Computed values

compound; space group; method; result
Ti2VO5(OH); P21/c; r2SCAN+U; "nearest neighbours (O–H) 0.98 Å; nearest neighbours (Ti–O) 1.84 Å; nearest neighbours (V–O) 1.94 Å"
SrLa2Ni2; P4/mbm; r2SCAN; "nearest neighbours (Ni–Ni) 2.53 Å; nearest neighbours (La–Ni) 2.96 Å; nearest neighbours (Sr–Ni) 3.27 Å"